First-principles data

SevenNet-0 (machine-learned potential) gives trigonal SnSi3CGe3 [P3m1] a lowest optical-branch frequency at the BZ center (negative for an imaginary mode) of 55.19 cm⁻¹. HSE06 hybrid DFT predicts that orthorhombic Ti2NbIn [Cmmm] has a theoretical energy gap of 0.00 eV. MACE-MPA-0 (machine-learned potential) predicts that chalcopyrite CdSnP2 [I-42d] (remark: without LO-TO splitting) has a highest phonon wavenumber at q = 0 (without LO–TO splitting) of 314 cm⁻¹. MACE-MPA-0 (machine-learned potential) predicts that hexagonal Sc2GeTe [P6_3/mmc] (+3.6% uniaxial strain along [11-20], other dimensions held) has a lowest optical-branch frequency at the BZ center (negative for an imaginary mode) of 69.55 cm⁻¹. HSE06 hybrid DFT gives orthorhombic Mn6Ga2SnSi3 [Cmmm] (remark: doubtful: it relaxed to a cell whose proportions differ from the given one's by over 8%) a theoretical energy gap of 0.00 eV. DFT-LDA gives TaMoW2 [Fm-3m] a formation enthalpy of -0.09 eV per atom. LDA+SOC gives tetragonal Mg2GeSiN4 [I-4] (remark: doubtful: it includes the strain energy of another functional's geometry) a formation enthalpy of -1.17 eV per atom. PET-MAD-S 1.6 (machine-learned potential) predicts that triclinic KLaIn2I5Cl [P1] (remark: without LO-TO splitting) has a highest phonon wavenumber at q = 0 (without LO–TO splitting) of 210 cm⁻¹. PET-OMat-S (machine-learned potential) predicts that La2ScIn3Te6 [Cm] has a G_VRH of 12.84 GPa, a modulus of elasticity (Hill average) of 32.98 GPa, a highest zone-center phonon frequency of the computed cell of 177.5 cm⁻¹, an energy of mixing ΔE_mix (reference states: ScInTe2 and LaInTe2, both in space group R3m) of 12.56 meV/atom, a Voigt-Reuss-Hill Poisson ratio ν_VRH of 0.285 and a longitudinal sound speed in the polycrystalline material of 2.785 km s⁻¹. PBEsol+U+SOC predicts that VO2 [Fm-3m] has a density of states N(E) averaged over approximately E_F ± 0.2 eV of 0.633 states/eV per atom, a largest atomic spin magnetic moment of 1.259 Bohr magnetons and a maximum absolute site-resolved orbital moment m_orb of 0.046 Bohr magnetons. r2SCAN+SOC predicts that rhombohedral Nb3V3Ir2 [R32] has a density of states N(E) averaged over approximately E_F ± 0.4 eV of 0.762 states/eV per atom and an energy of mixing ΔE_mix (reference states: Nb3Ir and V3Ir, both in space group Pm-3n) of 48.27 meV/atom. DFT (PBEsol) predicts that ReB2 [R-3m] (+0.8% biaxial strain in the (10-10) plane) (remark: without LO-TO splitting) has a highest phonon wavenumber at q = 0 (without LO–TO splitting) of 879 cm⁻¹. DFT (PBEsol) gives rhombohedral ordered Ga0.5Al0.5Sb [R3m] (remark: without LO-TO splitting) a highest phonon wavenumber at q = 0 (without LO–TO splitting) of 317 cm⁻¹. SCAN+rVV10 gives orthorhombic ordered Si0.5Ge0.125Sn0.375 [Pmm2] (at 0.5 GPa) a theoretical energy gap of 0.00 eV. r2SCAN+rVV10+SOC gives trigonal ScGa4AlAs6 [P3m1] (on the lattice of ScGa4AlP6) a theoretical energy gap of 0.89 eV. HSE06 hybrid DFT gives orthorhombic ordered In0.5Ga0.5Se [Pmn2_1] (on the lattice of InGaS2) a theoretical direct band gap of 2.010 eV. WC predicts that orthorhombic CrTiHfN3 [Imm2] has a density of states N(E) averaged over approximately E_F ± 0.4 eV of 0.377 states/eV per atom, a spin polarisation near the Fermi level of -9.24 % and a largest atomic spin magnetic moment of 2.355 Bohr magnetons. BEEF-vdW predicts that SrCaMg4Ga2Sn2 [Amm2] has a volume per atom of 26.0 Å^3/atom. r2SCAN meta-GGA gives orthorhombic MgRhCuGa [Pmmm] a volume per atom of 13.9 Å^3/atom. r2SCAN-L predicts that tetragonal LaScCuSi2 [I-4m2] has a density of states N(E) averaged over approximately E_F ± 0.2 eV of 0.530 states/eV per atom. HSE06 hybrid DFT gives tetragonal BaSrGa2Al2 [P4mm] a density of states N(E) averaged over approximately E_F ± 0.4 eV of 0.234 states/eV per atom. PBEsol+DMFT gives rhombohedral TaWMoN3 [R3] a largest local d moment surviving at long times in the paramagnet of 0.117 Bohr magnetons, a max. instantaneous d moment of 1.684 Bohr magnetons and a mass enhancement factor of 1.059. r2SCAN meta-GGA gives rhombohedral Hf3ON [R3m] (on the lattice of Hf3CN) a density of states N(E) averaged over approximately E_F ± 0.2 eV of 0.366 states/eV per atom, an orientationally averaged unscreened plasma frequency of 4.731 eV, an ω_p (basal plane) of 3.829 eV, a c-axis Drude plasma frequency of 6.151 eV, a direction-averaged resistivity scaling figure of merit (ρ_0λ) of 13.87 10⁻¹⁶ Ω m² and an in-plane ρλ product of 20.23 10⁻¹⁶ Ω m². PET-MAD-S 1.6 (machine-learned potential) gives monoclinic Ag5Sn [C2] (-3% biaxial strain in the (100) plane) an elastic strain energy of 11.83 meV/atom and an avg. in-plane stress (+ = tension) of -3.585 GPa.